{"formula": "zinc-blende SiC", "case": "C_Si–V_Si center, 3C polytype, charge -1, spin 3/2, about Cs symmetry, nucleus: C with 3 Si at 1.83 Å, 3.38 Å from the atom with the most spin, mean of 2 alike", "xc": "DD-PBE0 on HSE06 geometries", "¹³C isotropic hyperfine parameter a_iso [MHz]": 44.1, "anisotropic ¹³C HFC A_aniso (A∥ = A_iso + 2A_aniso) [MHz]": 16.1, "net unpaired spin inside the atomic Voronoi polyhedron [electrons]": 0.557}
{"formula": "C", "sg": "Fd-3m", "case": "Li on C's site, charge -1, spin 1, about Cs symmetry, nucleus: C with 4 C at 1.53 to 1.55 Å, 4.48 Å from the atom with the most spin, mean of 2 alike", "xc": "HSE06", "¹³C isotropic hyperfine parameter a_iso [MHz]": 8.69, "anisotropic ¹³C HFC A_aniso (A∥ = A_iso + 2A_aniso) [MHz]": 1.51, "net unpaired spin inside the atomic Voronoi polyhedron [electrons]": 0.021, "spin-up minus spin-down s occupation in the atom's PAW sphere [electrons]": 0.003, "integrated p spin density inside the atomic PAW sphere [electrons]": 0.014}